ZnO (zinc oxide) (gap: 4.59, wavelength: 222) was studied in r2SCAN meta-GGA, where its absorption coefficient at 222 nm equals 18.81 per μm and its calculated Kane energy EP of the lowest direct interband transition equals 3.18 eV.